DFT results

crystal & system & functional & remark & ⁷¹Ga C_Q [MHz] \\
\hline
a-InGaZnO$_{4}$ cooled at a rate of 3 × 10¹² K/s & Ga atom (bonded to 4 O; to 5 O without the defect; 3.14 Å from the defect) at an O vacancy (charge 0; the missing O was bonded to 1 In, 1 Ga and 2 Zn; nearest metals Zn at 1.4 Å, Zn at 1.7 Å, In at 2.3 Å, Ga at 2.7 Å and Ga at 3.1 Å) & LAK on r2SCAN geometries & such values missed their lab check; a learned potential made the glass; includes a lasting rearrangement of the glass & 16.5 \\